First-principles data

Q: What does DFT-PBEsol give for Zr$_3$CuPd$_2$Al$_3$ (P$\bar{6}$2m)?
A: The N(E) within ~0.2 eV of E$_F$ is 0.536 states/eV per atom, the arithmetic mean of the Voigt and Reuss shear moduli is 49.45 GPa, the Hill Young's modulus E$_H$ is 132.9 GPa, the second-order elastic constant C$_{11}$ is 222.8 GPa, the second-order elastic constant C$_{12}$ is 78.09 GPa and the second-order elastic constant C$_{13}$ is 134.2 GPa.

Task: estimate the r2SCAN+rVV10 result for BaSrGe$_4$P$_4$ (P2/m).
Answer: ΔH$_f$ -0.5 eV per atom

Q: What does PET-OMat-S (machine-learned potential) give for InAl$_4$As$_2$Sb$_3$ (Cm)?
A: The V/N is 28 Å³/atom.

Q: What does DFT-r2SCAN give for Cu$_3$GeN (Pm$\bar{3}$m)?
A: The V/N is 12 Å³/atom.